crystal  space group  method  lowest optical phonon at the zone centre (negative if imaginary) [cm⁻¹]
In4Al2PAs5  P3m1  DFT (r2SCAN)  32.01
rhombohedral Hf₂V₃Pt  R-3m, No. 166  DFT (r2SCAN)  113.8